formula; system; functional; remark; result
Rh(111) with 4.0 F/nm² on the terrace; etch step *RhF + *F → RhF2(g) (the Rh is an adatom, and takes F from the terrace), 0.99 nm² supercell; r2SCAN+rVV10; "not checked against measurements; its electronic state is in doubt; r2SCAN+rVV10's magnetism here may be an artefact; the open-shell product is less sure"; "reaction energy (to the separated products) 2.92 eV; desorption energy of the gaseous product (from its lowest adsorbed form found) 3.59 eV"
otherwise clean Si(001)-2×1; reaction I* + H* → HI(g) (recombinative desorption) at the two atoms of one dimer (Si-I and Ge-H), 2.36 nm² cell; HSE06-D3(BJ)//r2SCAN+rVV10; not checked against measurements; reaction energy (to the separated products) 2.64 eV
otherwise H-covered Si(110); "reaction AsH2* + H* → AsH* + H2(g) (elimination from an adsorbed fragment; the group's H leaves with the other site's H) at two bonded surface atoms (Si-AsH2 and Si-H), 1.25 nm² cell"; RPBE//r2SCAN+rVV10; not checked against measurements; reaction energy (to the separated products, at the best site found) 1.10 eV
elementary step cyclo[CH(SiI)CHCHCHCH]_ads → cyclo[CH(Si)CHCHCHCH]_ads + I_ads at the Si-terminated NiSi2(111) surface; -; rev-vdW-DF2; not checked against measurements; reaction energy (each species adsorbed separately) -0.02 eV
Ru(0001) clean surface; reaction Ta(NMe2)5 → Ta(NMe2)4* + NMe2* (dissociative adsorption), 1.01 nm² supercell; r2SCAN+rVV10; "not checked against measurements; other bonds change too"; reaction energy (from the separated reactants to the product) -2.54 eV
surface reaction CH3NHC_ads → CH3NC_ads + H_ads on single-crystal W(110); -; RPBE//rev-vdW-DF2; not checked against measurements; reaction energy (each species adsorbed separately) -0.52 eV
β-Si3N4(0001) surface terminated with 6.0 OH nm⁻² and 6.0 NH nm⁻²; reaction Mo(cht)(CO)3 → Mo(cht)(CO)2* + CO (Mo(cht)(CO)3 = tricarbonyl(cycloheptatriene)molybdenum), surface cell area 1.50 nm²; optB88-vdW//r2SCAN+rVV10; "not checked against measurements; the slab has a lower form"; "reaction energy (from the separated reactants to the adsorbed products) 0.27 eV; reaction energy (from the separated reactants to the separated products) 0.50 eV; desorption energy of the gaseous product 0.22 eV"
reaction acac* → CH3C(CH)O* + CH3CO* on Cu(111); acac: acetylacetonate; RPBE//rev-vdW-DF2; not checked against measurements; reaction energy (each species adsorbed separately) 1.08 eV